First-principles data

## α-AlF3 in R-3c, In on Al's site
r²SCAN with HSE06 band edges results
maximum stable charge state, q_max: 0.00 e
lower limit of the stable charge states: -2 e